Computed values

Task: estimate the rev-vdW-DF2//r2SCAN+rVV10 result for the reaction O-H* + Hf(NO3)4 → O-Hf(NO3)3* + HNO3 at a full inhibitor layer of bis(dimethylamino)dimethylsilane (bound by SiMe2(NMe2)2 + H* → SiC4H12N* + C2H7N; 2.1 per nm²), less one molecule per cell, on OH-terminated amorphous SiO₂ (4.1 OH nm⁻²) (1.45 nm² cell) (remark: not checked against measurements; one patch of a glass that a learned potential made; the reference layer relaxed to a lower form; the slab has a lower form).
Answer: ETS relative to the separated reactants -0.33 eV, activation energy from the adsorbed state 0.32 eV, ΔETS = ETS(with inhibitor) − ETS(without inhibitor), best site on each surface -0.08 eV, E(adsorbed products) − E(separated reactants) -0.33 eV and reaction energy from the separated reactants to the separated products 0.11 eV

Q: What does r2SCAN+rVV10 give for the reaction N-H* + Ru(tmm)(CO)3 → N-Ru(CO)3(tmm·H)* (Ru(tmm)(CO)3 = tricarbonyl(trimethylenemethane)ruthenium) at a full inhibitor layer of hexafluoroacetylacetone (enol) (bound by Hhfac + NH2* → C5HO2F6* + NH3; 1.7 per nm²), less one molecule per cell, on NH₂/NH-terminated amorphous Si₃N₄ (4.3 NH₂/nm², 4.3 NH/nm²) (1.16 nm² cell) (remark: not checked against measurements; its edge-sharing tetrahedra may be unusually reactive; one patch of a glass that a learned potential made; the slab has a lower form)?
A: The ETS relative to the separated reactants is 0.39 eV, the activation energy from the adsorbed state is 1.16 eV, the ΔETS = ETS(with inhibitor) − ETS(without inhibitor), best site on each surface is 0.01 eV and the E(adsorbed products) − E(separated reactants) is -0.40 eV.